First-principles data

CmZn3As3 [R-3] by DFT-r2SCAN → hole mass (in the ab plane) 0.39 m_e, hole mass (along c) 0.60 m_e
CrO6TaTi [P-31c] by r2SCAN+U shifted to the HSE06 gap → onset of direct absorption at 1 per μm 3.55 eV, calculated onset above band gap 0.07 eV, onset of direct absorption at 10 per μm 3.86 eV, direct absorption at 589 nm 0.00 per μm, efficiency of an ideal solar cell 0.5 μm thick by direct absorption 1.0 %